{"formula": "cubic Sc2O3", "case": "interstitial hydrogen atom, q = -1", "xc": "r2SCAN meta-GGA", "average net Bader charge of 3 scandium atoms at a distance of 4.1 Å from the defect centre [e]": 2.07, "average net Bader charge of 2 oxygen atoms at a distance of 4.3 Å from the defect centre [e]": -1.38}
{"formula": "an extra Sc atom in amorphous InGaZnO4", "case": "charge +3, mean over cells", "xc": "r2SCAN meta-GGA", "remark": "a learned potential made the glass", "Q_Bader(Sc) at the saddle point of the migration path [e]": 2.09, "saddle-point net spin moment for migration [μ_B]": 0, "dNN(Sc) at the migration transition state [Å]": 1.97, "strain energy of the glass at the transition state of migration [eV]": 8.52}
{"formula": "Al3Sc", "sg": "Pm-3m", "case": "Sc on Al's site at the antiphase boundary on (111), with a shift of 1/2[1-10]", "xc": "r2SCAN (VASP)", "Bader charge on Sc at the site closest to the fault plane [e]": 1.2, "closest scandium–aluminum contact at the position nearest the plane of the fault [Å]": 2.851, "off-center displacement of Sc at the site closest to the fault plane [Å]": 0.03, "net atomic charge of Sc from Bader analysis, far from the fault [e]": 1.2, "shortest nearest-neighbour distance d(Sc–Al) at a site remote from the fault [Å]": 2.906, "off-center displacement of Sc far from the fault [Å]": 0.01}
{"formula": "GaN", "sg": "P63mc", "case": "Sc_Ga at the (11-20) prismatic stacking fault, 1/2[1-101] translation, in the 0 charge state", "xc": "r2SCAN meta-GGA", "Bader charge on Sc at the site closest to the fault plane [e]": 1.90, "nearest-neighbour distance of Sc at the site closest to the fault plane [Å]": 2.051, "net atomic charge of Sc from Bader analysis, far from the fault [e]": 1.90, "nearest-neighbor distance of Sc far from the fault [Å]": 2.056, "relaxation volume Ω_rel in the bulk-like region distant from the fault [Å³]": 5.7}
{"formula": "Ru", "sg": "Fm-3m", "case": "Sc on Ru's site at the coherent twin boundary on (111)", "xc": "r2SCAN meta-GGA", "Bader charge on Sc at the site closest to the fault plane [e]": 1.50, "nearest-neighbour distance of Sc at the site closest to the fault plane [Å]": 2.709, "net atomic charge of Sc from Bader analysis, far from the fault [e]": 1.53, "nearest-neighbor distance of Sc far from the fault [Å]": 2.754, "relaxation volume Ω_rel in the bulk-like region distant from the fault [Å³]": 6.0}
{"formula": "InN", "sg": "P63mc", "case": "Sc_In at the (0001) I1 stacking fault, q = 0", "xc": "r2SCAN meta-GGA", "Bader charge on Sc at the site closest to the fault plane [e]": 1.92, "nearest-neighbour distance of Sc at the site closest to the fault plane [Å]": 2.106, "net atomic charge of Sc from Bader analysis, far from the fault [e]": 1.92, "nearest-neighbor distance of Sc far from the fault [Å]": 2.107, "relaxation volume Ω_rel in the bulk-like region distant from the fault [Å³]": -2.5}
{"formula": "InP", "sg": "F-43m", "case": "Sc substituting for In at the (110) antiphase boundary, after a lateral shift from the ideal structure, charge state 0", "xc": "r2SCAN meta-GGA", "Bader charge on Sc at the site closest to the fault plane [e]": 1.64, "nearest-neighbour distance of Sc at the site closest to the fault plane [Å]": 2.517, "net atomic charge of Sc from Bader analysis, far from the fault [e]": 1.74, "nearest-neighbor distance of Sc far from the fault [Å]": 2.556, "relaxation volume Ω_rel in the bulk-like region distant from the fault [Å³]": 0.9}
{"formula": "excess Sc atom in non-crystalline Al2O3", "case": "charge q = +3, average of all cells", "xc": "r2SCAN meta-GGA", "remark": "a learned potential made the glass", "Bader charge of Sc in the initial state of the migration [e]": 2.12, "initial-state total magnetic moment for migration [μ_B]": 0, "distance from Sc to its nearest atom at the start of migration [Å]": 1.99, "E_strain(IS) of the amorphous host, migration [eV]": 5.65}